Within r2SCAN+rVV10, RuO4 adsorbed on bare amorphous HfO2 surface (surface cell area 1.19 nm²) (remark: one patch of a glass that a learned potential made) is found to have a nearest-neighbour distance from the molecule's O to surface Hf of 2.11 Å, a nearest-neighbour distance from the molecule's Ru to surface O of 1.95 Å, a maximum relative elongation of the molecule's Ru–O bonds on adsorption of 8 % and a net QTAIM (Bader) charge of the adsorbed species of -0.35 e.